Within DFT (r2SCAN), Sb at the Σ9 symmetric tilt grain boundary with [1-10] tilt axis and (221) habit plane in fcc Cu (substituting on the most open Cu site, one solute atom per 0.77 nm²) (remark: this method missed its lab check) is found to have an energy of the segregated solute minus that of the solute on a substitutional site in bulk Cu of -0.33 eV.